Compound	Space group	Case	Method	Lowest optical phonon frequency at Γ (imaginary shown as negative) [cm⁻¹]
NbNi3 intermetallic	#221	-	PET-OMat-S (machine-learned potential)	143.4
MgPd5	Cmmm	at 4.5 GPa	r²SCAN	122.7
tetragonal BaPbO3	I4/mcm	-2% biaxial strain in the (100) plane	r²SCAN	-88.38
Al3Ga4PAs6	#160	-	r²SCAN	38.93